PBEsol predicts that a (11-20)-oriented CoAlO3 surface in R-3 (7.2 Å film) has a surface energy γ of 2.18 J/m^2.
LDA predicts that a (110)-oriented half-Heusler VFeSb surface (10.2 Å film) (remark: doubtful: it includes the strain energy of another functional's geometry) has a surface energy γ of 2.25 J/m^2.
r2SCAN predicts that a (100) slab of scandia (Sc2O3) in C2/m (11.3 Å film) has a surface energy γ of 1.15 J/m^2.
PBEsol predicts that a (10-10)-oriented NiAs-type nickel(II) telluride surface in P6_3/mmc (13.8 Å film) has a surface energy γ of 0.65 J/m^2.
PBE gives a (110)-oriented ZrTaC2 surface in P4/mmm (9.2 Å film) a surface energy γ of 1.42 J/m^2.
EAM (force field) gives a (001)-oriented Ag2CuAl2 surface in Immm (13.6 Å film) a surface energy γ of 1.25 J/m^2.
PET-MAD-S 1.6 (machine-learned potential) predicts that the (110) surface of SnSeS in Imma (10.8 Å film) has a surface energy γ of 0.36 J/m^2.
r2SCAN gives the (100) surface of MgSc2Ga2 in P4/mbm (3.6 Å film) (remark: doubtful: it includes the strain energy of another functional's geometry) a surface energy γ of 1.53 J/m^2.
PBEsol gives a (100)-oriented Ru3Co surface in Imm2 (5.3 Å film) a surface energy γ of 3.50 J/m^2.
CHGNet 0.3.0+D3(BJ) (machine-learned potential) predicts that the (110) surface of zinc-blende GaP in F-43m (3.8 Å film) has a surface energy γ of 0.67 J/m^2. In experiments on it, the surface energy is 1.5 J/m² (single crystal, (110) face, indentation bend fracture).
PBE gives a (111)-oriented Al3Zn surface in Pm-3m (9.3 Å film) a surface energy γ of 0.73 J/m^2.
MACE-MPA-0 (machine-learned potential) predicts that the (100) surface of TaIrSi2 in Pmn21 (6.2 Å film) has a surface energy γ of 1.39 J/m^2.
PBEsol gives a (100)-oriented Fe3Ni2 surface in C2/m (5.8 Å film) (remark: doubtful: it includes the strain energy of another functional's geometry) a surface energy γ of 2.81 J/m^2.
SevenNet-l3i5 (machine-learned potential) predicts that the (110) surface of AgCuO4 in Imma (4.1 Å film) has a surface energy γ of 0.06 J/m^2.
PBEsol gives a (11-20)-oriented In2GaAl2As5 surface in R3m (8.3 Å film) a surface energy γ of 0.62 J/m^2.
LDA gives a (11-20)-oriented Pb4SnSe5 surface in R-3m (4.4 Å film) (remark: doubtful: it includes the strain energy of another functional's geometry) a surface energy γ of 0.32 J/m^2.
SevenNet-0 (machine-learned potential) gives a (010)-oriented alpha-vanadium(V) oxide surface in Pmmn (5.8 Å film) a surface energy γ of 0.55 J/m^2.
PET-OMat-S (machine-learned potential) predicts that a (100)-oriented YRh2Si2 surface in I4/mmm (8.0 Å film) has a surface energy γ of 1.84 J/m^2.
PBE gives a (10-10)-oriented PtAu surface in R-3m (5.8 Å film) a surface energy γ of 1.25 J/m^2.
MACE-MPA-0 (machine-learned potential) gives a (110) slab of nickel (Ni) (11.0 Å film) a surface energy γ of 3.26 J/m^2. Measurements on Ni (Fm-3m) find a mean surface energy of 2.28 J/m².
PBE predicts that the (10-10) surface of delafossite CuRhO2 in R-3m (4.4 Å film) (remark: doubtful: it includes the strain energy of another functional's geometry) has a surface energy γ of 0.91 J/m^2.
r2SCAN predicts that a (11-20)-oriented beta-molybdenum disilicide surface in P6_222 (8.4 Å film) has a surface energy γ of 2.23 J/m^2.
PET-OMat-S (machine-learned potential) gives a (110)-oriented WNi surface in P4/mmm (7.5 Å film) a surface energy γ of 2.68 J/m^2.
MACE-MPA-0 (machine-learned potential) predicts that the (11-20) surface of Cs4CdAsP in R3m (6.2 Å film) has a surface energy γ of 0.10 J/m^2.